Pb2Se2SnTe (P-3m1, #164), under biaxial strain of +3% in the (10-10) plane by r²SCAN → lowest zone-center optical phonon frequency (negative if imaginary) -64.24 cm-1
SrYSi (P4/nmm) by MACE-MPA-0 (machine-learned potential) → lowest zone-center optical phonon frequency (negative if imaginary) 33.24 cm-1
ordered Cd0.6Zn0.4Te (I-4m2, #119) by PBEsol → lowest zone-center optical phonon frequency (negative if imaginary) 25.09 cm-1
AgCl4Cu3 (I-42m, #121), under biaxial strain of +1.6% in the (001) plane by MACE-MPA-0+D3(BJ) (machine-learned potential) → lowest zone-center optical phonon frequency (negative if imaginary) 19.85 cm-1
C2BiO3 (C2/m), -1.6% biaxial strain in the (100) plane by MACE-MPA-0+D3(BJ) (machine-learned potential) → lowest zone-center optical phonon frequency (negative if imaginary) 50.38 cm-1
sodium disulfide (NaS) (P-1, #2), with the lattice vectors of NaSe by PBEsol → lowest zone-center optical phonon frequency (negative if imaginary) 86.11 cm-1, ⟨ε∞⟩ 3.876, orientationally averaged refractive index in the long-wavelength limit 1.969
ordered Ta0.5Nb0.5SbO5 (Amm2, #38) by r²SCAN → lowest zone-center optical phonon frequency (negative if imaginary) 65.92 cm-1, ⟨ε∞⟩ 3.463, orientationally averaged refractive index in the long-wavelength limit 1.861
AlBInSb3 (P3m1, #156) by MACE-MPA-0 (machine-learned potential) → lowest zone-center optical phonon frequency (negative if imaginary) 38.27 cm-1
strontium aluminate (SrAl2O4) (P21, #4) by r²SCAN → lowest zone-center optical phonon frequency (negative if imaginary) 71.15 cm-1, ⟨ε∞⟩ 2.754, orientationally averaged refractive index in the long-wavelength limit 1.659; vs expt.: refractive index = 1.649 (at 589 nm, least principal value)
AlCu3 (Imm2, #44), with the lattice vectors of Ag3Al by PET-OMat-S (machine-learned potential) → lowest zone-center optical phonon frequency (negative if imaginary) 52.00 cm-1
tin disulfide (SnS2) (R-3m, #166), under biaxial strain of -0.8% in the (0001) plane by HSE06+D3(BJ) → lowest zone-center optical phonon frequency (negative if imaginary) 27.56 cm-1
zinc titanium nitride (ZnTiN2) (I-42d, #122) by PBEsol → lowest zone-center optical phonon frequency (negative if imaginary) 151.8 cm-1, ⟨ε∞⟩ 8.202, directionally averaged lattice thermal conductivity κL at room temperature 25.90 W/(m K), phonon thermal conductivity along the c-axis at room temperature 27.83 W/(m K), Tr(κL)/3 at room temperature with zero isotopic mass variance 27.04 W/(m K), orientationally averaged refractive index in the long-wavelength limit 2.864